Calculated properties

Compound	Functional	Remark	Static dielectric constant
glassy Si-H-N-C (27 at.% H, 19 at.% N and 11 at.% C, balance Si, ρ = 2.279 g/cm³)	r2SCAN	a learned potential made the glass	8.526
glassy SiAlOxNy (Si:Al = 60:40, O:N = 84:16)	r2SCAN	a learned potential made the glass	5.907
glassy Ge0.41Si0.25Se0.29S0.05	r2SCAN	a learned potential made the glass	14.775
glassy Ga0.55Zn0.45O1.275	r2SCAN	a learned potential made the glass	13.082
glassy Ge0.5Zn0.4Al0.1O1.55	r2SCAN	a learned potential made the glass	10.360
glassy AlSiOxNy (Al:Si = 95:5, O:N = 77:23)	r2SCAN	a learned potential made the glass	8.970
glassy HfZrOxNy (Hf:Zr = 81:19, O:N = 52:48)	r2SCAN	a learned potential made the glass	27.508
glassy Hf0.59Zr0.24Al0.17O1.915	r2SCAN	a learned potential made the glass	18.724
glassy SiYOxNy (Si:Y = 95:5, O:N = 19:81)	r2SCAN	a learned potential made the glass	8.569
glassy B-H-N-C (24 at.% H, 22 at.% N and 11 at.% C, balance B, ρ = 2.698 g/cm³)	r2SCAN	a learned potential made the glass	9.345
glassy In0.42Zn0.33Sn0.25O1.46	r2SCAN	a learned potential made the glass	16.199
glassy Si0.4Al0.33B0.27O1.7	r2SCAN	a learned potential made the glass	4.870